Calculated properties

At the transition-state theory on rev-vdW-DF2//r2SCAN+rVV10 level, tricarbonyl(cycloheptatriene)molybdenum adsorbed on a full inhibitor layer of acetic acid (bound by AcOH → C2H3O2* + ½ H2; 7.4 per nm²) on bare (110) face of tungsten (1.48 nm² supercell, gas pressure 10 Pa) (remark: not checked against measurements; with estimated vibrations) shows a log10 θeq of the intact molecule at 250 °C, neglecting reactions of -9.4.

At the HSE06 on r2SCAN+rVV10 geometries level, Y-substituted GaN in the zinc blende structure, with an Y cation site fraction of 25% (fully relaxed Ga36Y12N48 supercell, one special quasi-random structure) (remark: not checked against measurements) shows a highest occupied level relative to that of the wurtzite phase, aligned at the anions of -0.05 eV and a CBM offset from the wurtzite phase with alignment at the anions of -0.15 eV.

At the r2SCAN-D4//ωB97X-D3(BJ) level, dissociative attachment of an electron to an isolated Cu(OAc) molecule yielding OAc⁻ and atomic Cu (remark: not checked against measurements) shows a 0 K thermochemical limit for the reaction of 0.28 eV.

According to HSE06 on r2SCAN geometries, a Ga atom (bonded to 4 O; 2.68 Å from the defect) at interstitial H (charge -1; as H on metal; nearest metals Ga at 1.5 Å, Ga at 2.7 Å, Ga at 2.9 Å, Ga at 3.1 Å and Ga at 3.4 Å) in am-Ga2O3 (remark: such values missed their lab check; a learned potential made the glass; usually not the lowest form at this charge) has a ⁷¹Ga QCC (C_Q) of 23.2 MHz.